{"formula": "bare GaN(10-10)", "case": "band of the Si-N stretch of N bonded to three Ga and Si (mixed with the symmetric Ga-N stretch of N bonded to three Ga and Si; one mode per cell) at the reacting site after the step SiMe3(NMe2) → SiMe3* + NMe2*, 1.0 nm² cell", "xc": "PBEsol", "remark": "the product may have lower forms", "mean bond length ⟨r⟩ of the stretching bonds [Å]": 1.812}
{"formula": "GaSb", "sg": "F-43m", "case": "interstitial Be at the Sb core of the 30° Shockley partial, Burgers vector 1/6⟨112⟩, line along ⟨110⟩, glide plane (111), core structure: glide set, with its core atoms paired along the line, one defect per 17.3 Å of line", "xc": "r2SCAN", "nearest-neighbour distance of Be in the bulk, charge state 0 [Å]": 2.46, "q_Löwdin(Be), bulk, defect charge 0 [e]": 1.31, "V_rel in bulk (charge state 0) [Å3]": 4.2}
{"formula": "β-Ga2O3", "sg": "C2/m", "case": "Ca on Ga's site next to a vacancy of O, charge +3, spin 1, on the Ga site with 4 O at a mean 1.84 Å and the O site with 3 Ga at a mean 1.91 Å, about C1 symmetry, nucleus: Ga with 4 O at 1.83 to 1.85 Å, 3.32 Å from the atom with the most spin", "xc": "HSE06", "remark": "the isotropic part lacks core polarization", "⁶⁹Ga A-tensor eigenvalue of least magnitude [MHz]": -14.3, "⁶⁹Ga principal hyperfine coupling constant (second largest in magnitude) [MHz]": -15.4, "⁶⁹Ga principal hyperfine coupling constant (largest in magnitude) [MHz]": -15.5}
{"formula": "TiSi2", "sg": "Cmcm", "case": "K on Si's site, the lowest of the inequivalent sites", "xc": "r2SCAN", "partial charge on potassium from Bader analysis [e]": 0.43, "atomic magnetic moment of potassium [Bohr magnetons]": 0, "V_rel [Å3]": 17.8, "closest K-Ti contact [Å]": 2.72, "closest K-Si contact [Å]": 2.78}
{"formula": "bilayer of GaSe-type Ga2SSe (Se-Ga-Ga-S from the bottom) on SnS2 sliding from AbC AbbA to AbC BccB stacking", "case": "sites lettered from the bottom, anions in capitals, strained to a common lattice", "xc": "optB86b-vdW", "remark": "not checked against measurements", "lattice constant [Å]": 3.677, "change in the electrostatic potential offset (upper vacuum plateau minus lower) [mV]": 4.5, "switchable P_2D (half the absolute change in vertical dipole per area) [pC/m]": 0.020}
{"formula": "V_O + 2 H near the a-HfO2/a-Al2O3 interface", "case": "0.1 Å into the amorphous Al2O3 from interface 1", "xc": "TASK", "remark": "one site in one model; the passivant doesn't stay bonded at the defect; the defect moves or rebonds away from this site; a nearby site is lower; a lower state of another sort isn't counted; its depth differs with its charge; the same calculation in HSE06 missed its lab check", "Fermi level above the amorphous HfO2 VBM at which charge states +4 and +2 have equal formation energy [eV]": 2.75}
{"formula": "gas-phase dissociative ionization e⁻ + SbCl3(NMe3) → SbCl3 + NMe3⁺ + 2 e⁻", "xc": "PBE0-D3(BJ)//ωB97X-D3(BJ)", "remark": "not checked against measurements", "thermodynamic threshold (T = 0 K) [eV]": 8.21}
{"formula": "h-BN-like ZnO with 8.33% Ca substitution on the cation sublattice, layers constrained to be planar", "case": "clamped to the wurtzite phase's (0001) plane at +1% biaxial strain, one quasi-random Zn44Ca4O48 cell", "xc": "r²SCAN+rVV10", "volume per cation [Å3]": 22.55, "c/a axial ratio": 1.444, "mean of the two in-plane normal stresses (positive in tension) [GPa]": -14.2}